According to r²SCAN, SrDy2O4 (Pnma) has a rms displacement along one axis at 298 K (Sr) of 0.080 Å, a rms displacement along one axis at 298 K (Dy) of 0.064 Å and a rms displacement along one axis at 298 K (O) of 0.081 Å.
According to r²SCAN, ordered Hf0.875Ti0.125O2 (P-1) has a rms displacement along one axis at 298 K (Hf) of 0.053 Å, a rms displacement along one axis at 298 K (Ti) of 0.063 Å and a rms displacement along one axis at 298 K (O) of 0.071 Å.
At the r²SCAN level, epsilon-NiIn shows a rms displacement along one axis at 298 K (Ni) of 0.078 Å and a rms displacement along one axis at 298 K (In) of 0.087 Å.
According to r²SCAN+U, Ba2ZrVO6 (I4/mmm) has a rms displacement along one axis at 298 K (Ba) of 0.073 Å, a rms displacement along one axis at 298 K (Zr) of 0.057 Å, a rms displacement along one axis at 298 K (V) of 0.060 Å and a rms displacement along one axis at 298 K (O) of 0.080 Å.